First-principles data

SiO2 on Si(111), Si atom (bonded to 3 O at 1.61 to 1.65 Å and 1 Si at 2.45 Å; 1.2 Å from the defect's centre; 5.4 Å into the amorphous SiO2 from the interface) at an O vacancy (charge 0; 5.6 Å into the amorphous SiO2 from the interface) in a stack by PBEsol ΔSCF on HSE06 geometries (remark: atoms' shifts narrowly missed their lab check; one small model of the interface; the frozen core made Si's shifts 12% too large in test molecules) -> Si 2p core-level shift relative to the same atom in the defect-free structure -0.65 eV, initial-state Si 2p binding energy shift relative to the same atom in the defect-free structure -0.19 eV, contribution of final-state screening to the silicon 2p XPS shift compared with the same atom without the defect -0.46 eV